Calculated properties

ordered K0.5Na0.5SnBr3 (R3) | HSE06 | calculated E_g (direct): 2.50 eV
In2HfCl6 (Fm-3m) | HSE06 | calculated energy band gap: 4.11 eV
SrWO4 (P6222) | r2SCAN | volumetric mass density: 4.55 g/cm^3 | atomisation energy per atom: 6.30 eV per atom [observed: SrWO4 (scheelite, I41/a): density = 6.35 g/cm³ (calculated from X-ray cell)]
SrTeO3 (P1) | an optimally tuned hybrid (PBE-based) | tuned short-range Hartree–Fock exchange fraction: 25.9 % | spread of the WF selected for tuning: 3.26 Å²
NaAuTe (Pnma) | r2SCAN | ε_inf: 7.45
AgReO4 (I41/a) | G0W0 with spin-orbit coupling | calculated energy band gap: 4.03 eV
ScSn4 (Cmcm) | r2SCAN | formation enthalpy: -0.22 eV per atom
Li12CaHg (Fm-3c) | r2SCAN | V/N: 21.9 Å³ per atom
InSeCl (R3m) | r2SCAN+rVV10 | m_e*: 0.51 m₀
Mg2TaN3 (Imm2) | HSE06 | calculated energy band gap: 2.20 eV
YOS (I4/mmm) | the Bethe-Salpeter equation (on r2SCAN's bands) | lowest singlet exciton binding energy from the Bethe–Salpeter equation: 0.456 eV | energy of the lowest singlet exciton relative to the lowest triplet: 511.5 meV
YSi (Pnma) | PBEsol, at 300 K with vibrations | PBEsol volume at 300 K including vibrational effects: 23.96 Å³ per atom